Computed values

Compound & Space group & System & Theory & Remark & Calculated band gap [eV] \\
\hline
HfPd3Al2 & P-3m1 & (10-10) surface, 7.7 Å film & HSE06 hybrid DFT & - & 0.00 \\
Li$_4$IrO$_4$ & I4/m & (110) face, 10.1 Å thick & r2SCAN+D3(BJ)-ATM & not the ground state & 1.01 \\